DFT results

When the (Hf_Al–Hf_Al) defect complex in alpha-alumina (R-3c) is calculated with HSE06 (remark: some electrons of Hf_Al–Hf_Al(-3) may be the host's own), the (2-/3-) triple acceptor level above the valence band is 7.84 eV and the (2-/3-) triple acceptor level below the conduction band is 0.27 eV.
We ran HSE06 on a V_Cd center in Ag2Cd3P10 (R3m) (remark: further charges may be stable) and found that its (0/2-) transition level above the valence band is 0.94 eV and its (0/2-) transition level below the conduction band is 0.59 eV.
We ran r2SCAN+rVV10 with HSE06 band edges on a Si_Ga center in GaPoBr (P21/c) and found that its (1+/0) donor level above the valence band is 1.51 eV, its donor ionization energy (1+/0) is 0.68 eV, its acceptor ionization energy (0/1-) is 1.77 eV and its (0/1-) acceptor level below the conduction band is 0.42 eV.
When a Ti_V center in VO(PO4) (vanadyl phosphate) (P4/n) is calculated with r2SCAN+rVV10 with HSE06 band edges (remark: further charges may be stable), the zero-phonon line energy E_ZPL for capture of an electron by the defect with charge 0 is 2.17 eV, the Franck-Condon shift dFC for capture of an electron by a center of charge 0 is 1.26 eV, the ⟨ħω⟩ (e⁻ capture, initial q = 0) is 68 meV, the HR factor S, lower limit (e⁻ capture, charge state 0) is 18.7, the classical energy barrier to non-radiative electron capture by the defect in charge state 0 is 0.16 eV and the peak photon energy emitted if electron capture by the 0 charge state is radiative is 0.91 eV.
We ran r2SCAN+rVV10 on a random alloy of B0.933V0.067N (P63/mmc) and found that its average magnitude of the local V spin moment (atomic spheres) is 0.72 μ_B.
We ran r2SCAN+rVV10 on HfZrS6 (Pm) and found that its layer thickness between outermost atomic planes is 5.89 angstrom, its strain ε of the layer when freed from the bulk is 0.0 %, its interlayer spacing in the crystal is 8.93 angstrom and its closest atomic contact between neighboring layers is 3.63 angstrom.
When the (11-3) face of SrAu2Al3 (C2/m) (terminated by Au over Al) is calculated with r2SCAN, the average surface stress (fxx + fyy)/2 (positive in tension) is 1.1 N/m.
We ran r2SCAN on a neutral V_Ga center in α-Ga4GeO8 (4i, frac. coords. 0.46 0 0.28, μ_Ga at the Ga-rich limit) and found that its E_f is 9.34 eV.